DFT results

| formula | symmetry | theory | result |
|---|---|---|---|
| BaIrAuBi₂ | P2₁/m, monoclinic | r2SCAN+rVV10 | width of hyperbolic range 0.00 eV; mean interband ε2 from 800 to 2500 nm 24 |
| SrYNpO6 | P-31c | r2SCAN shifted to the HSE06 gap | onset of direct absorption at 1 per μm 3.32 eV; theoretical onset above band gap 0.10 eV; onset of direct absorption at 10 per μm 4.25 eV; direct absorption at 589 nm 0.00 per μm; efficiency of an ideal solar cell 0.5 μm thick by direct absorption 1.9 % |
| CaMgSiO₄ olivine | - | DFT (r2SCAN) | hole mass (along a) 3.7 m_e; hole mass (along b) 4.7 m_e; hole mass (along c) 8.9 m_e |
| CaPt4Al6 | P-6m2 | DFT (r2SCAN) | nearest neighbours (Pt–Al) 2.52 Å; nearest neighbours (Ca–Al) 3.21 Å |
| Pd₇InBi₂As₂ | C2/m, monoclinic | DFT (r2SCAN) | electrons per atom (filled shells, Bi 6s) 1.9; band centre from the Fermi level (filled shells, Bi 6s) -10.82 eV; electrons per atom (filled shells, Bi 6p) 3.0; band centre from the Fermi level (filled shells, Bi 6p) -3.01 eV; electrons per atom (filled shells, As 4s) 1.7; band centre from the Fermi level (filled shells, As 4s) -11.41 eV |
| C₁₂H₉F₃N₂Si | P1̄, triclinic | r2SCAN+rVV10 shifted to the HSE06 gap | refractive index at 589 nm (at 31° from a) 1.55; refractive index at 589 nm (at 37° from b) 1.90; refractive index at 589 nm (at 59° from c) 2.88 |
| Sr₅Np₅O₁₉ | P1, triclinic | r2SCAN+U | largest spin moment within a sphere 1.72 μB |
| BaMgPd₂Zn₂ | P3̄m1, trigonal | DFT (r2SCAN) | mean Bader basin volume (Ba) 29.2 Å³; mean Bader basin volume (Mg) 6.2 Å³; mean Bader basin volume (Pd) 27.6 Å³; mean Bader basin volume (Zn) 19.1 Å³ |